Simulation summary

- tetragonal AgHgInF6 (P42nm, no. 102): DFT (r2SCAN) electric field gradient V_zz at Hg 9.31 ×10²¹ V/m², η_Q(Hg) 0.11, Hg quadrupolar coupling constant C_Q (absolute value) 87.1 MHz, highest Hg NQR frequency 43.7 MHz
- hexagonal Tl3PO4 (P63, no. 173), at T = 300 K: DFT (r2SCAN) κ_L ∥ c (within one 100 nm grain) 1.0 W/mK
- hexagonal Co5Si3 (P63/mcm, no. 193): DFT (r2SCAN) ħω of the lowest plasmon 20.32 eV, spectral width of the hyperbolic regime 0.00 eV
- orthorhombic Sr2ScGaSe5 (Cmc21, no. 36): r2SCAN+rVV10 rms vibrational amplitude of Ga in the a direction at 298 K 0.093 Å, r.m.s. amplitude of vibration of gallium parallel to the b axis at 298 K 0.105 Å, rms vibrational amplitude of gallium in the c direction at 298 K 0.101 Å, rms vibrational amplitude of Se in the a direction at 298 K 0.093 Å, r.m.s. amplitude of vibration of selenium parallel to the b axis at 298 K 0.101 Å, rms vibrational amplitude of selenium in the c direction at 298 K 0.098 Å
- P63/mmc Hf2S(10-10) on P3121 BiPO4(0001): r2SCAN+rVV10 with HSE06 band edges (remark: this method failed a lab check: a barrier's change between two metals on one substrate) electron barrier height 1.09 eV
- a-Se54Sb27S10In9: DFT (r2SCAN) static dielectric constant 21.548
- tetragonal Ti6MoRu (I4/mmm, no. 139): DFT (r2SCAN) (remark: The state that began with all its spins parallel has lost its moments, and lies 39 meV per spin above this order in r2SCAN, which is far less than parallel spins do in the model. So its spins don't follow the model, and none of these values can be relied on) maximum magnon propagation speed 56 km/s
- R-3m KTbS2(10-14) on R-3m TlBiS2(10-14): r2SCAN+rVV10 with HSE06 band edges (remark: 4f levels left out; this method missed its lab check) conduction band step from TlBiS2 to KTbS2 1.49 eV
- cubic Sc2CoCu (Fm-3m, no. 225): r2SCAN+SOC magnetocrystalline anisotropy constant 0.074 MJ/m³, E_MCA 0.030 meV per magnetic atom
- monoclinic RhTiRuSe4 (Cm, no. 8): DFT (r2SCAN) Ranganathan–Ostoja-Starzewski anisotropy index 0.43
- rhombohedral Ba2Pt6BSb (R-3m, no. 166): DFT (r2SCAN) electric field gradient V_zz at B 0.31 ×10²¹ V/m², B quadrupolar coupling constant C_Q (absolute value) 0.303 MHz, highest B NQR frequency 0.152 MHz
- orthorhombic NbMnP (Pnma, no. 62): r2SCAN+SOC local orbital moment on Mn for spin quantisation along the c axis 0.033 Bohr magnetons, m_orb(Mn) for M ∥ a 0.031 Bohr magnetons
- orthorhombic BaHfF6 (Cmme, no. 67), La-for-Ba substitution, optimal growth conditions for forming the defect: r2SCAN with HSE06 band edges (remark: further charges may be stable) energy of defect formation with the Fermi level at the gap centre -1.41 eV
- monoclinic KHgAsSe3 (P21/m, no. 11): r2SCAN+rVV10 Hg quadrupolar coupling constant C_Q (absolute value) 176 MHz, highest Hg NQR frequency 95.3 MHz
- zircon-type ScPO4 (I41/amd, no. 141), Mg-for-Sc substitution, optimal growth conditions for forming the defect: r2SCAN with HSE06 band edges (remark: further charges may be stable) energy of defect formation with the Fermi level at the gap centre -0.15 eV
- monoclinic CuNbO3 (C2/m, no. 12), Nb antisite on the Cu site, 4g (0, 0.15, 0), in the defect's most favourable growth limit: r2SCAN with HSE06 band edges (remark: further charges may be stable) formation energy in the +3 charge state with the Fermi level at the valence band maximum 0.78 eV, formation energy in the +2 charge state with the Fermi level at the valence band maximum 2.29 eV
- Sc6MnGa2 (P-62m): DFT (r2SCAN) Curie temperature 719 K
- monoclinic ordered Bi2Se2.5S0.5 (C2/m, no. 12), hole transport: r2SCAN+SOC (remark: The undoped crystal's own electrons and holes change the coefficient by 10 μV/K or more up to 10²⁰ per cm³ at 300 K, up to 10²¹ at 600 K and up to 10²¹ at 900 K, and the second set's often at heavier doping and lower temperature too. Those values, of which some even have their sign reversed, hang on the overlap, and on giving electrons and holes the same relaxation time. r2SCAN can close a real gap. HSE06 gives these bands a gap of 0.07 eV) (PF/τ)_max (300 K, abs(S) ≥ 100 μV/K) 11 ×10¹⁰ W/(m K² s)
- cubic Cd3MnSe4 (P-43m, no. 215): r2SCAN+SOC local orbital moment on Mn for spin quantisation along the c axis 0.011 Bohr magnetons, m_orb(Mn) for M ∥ a 0.011 Bohr magnetons
- amorphous Al0.8Sc0.2O1.5 on Ge: DFT (r2SCAN) (remark: a learned potential made the glass; this method failed its lab check) density ρ of the insulating film 3.161 g cm⁻³, insulator ε_∞ 3.013
- hexagonal Sc3Mg3Pd2Au (P-62m, no. 189), recoil-free γ-ray resonance absorption by gold-197: DFT (r2SCAN) nuclear quadrupole splitting of Au 1.13 mm/s, electric field gradient V_zz at Au 10.7 ×10²¹ V/m², η_Q(Au) 0.00
- monoclinic Co2Pt (C2/m, no. 12): r2SCAN+SOC Pt orbital magnetic moment (spin quantization axis along [0.96 0 1]) 0.089 Bohr magnetons, Pt orbital magnetic moment (spin quantization axis along b) 0.103 Bohr magnetons
- B1 LuN, using the r²SCAN-relaxed structure: G₀W₀@r2SCAN, plus r2SCAN's shift by spin-orbit coupling computed energy band gap 0.87 eV [observed: band gap 1.6 eV (rock-salt)]
- a-Si0.6Zn0.4O1.6/monolayer WSe2 gate stack: r2SCAN with hybrid band edges (remark: a learned potential made the glass; this method failed its lab check) conduction band step from WSe2 to Si0.6Zn0.4O1.6 1.449 eV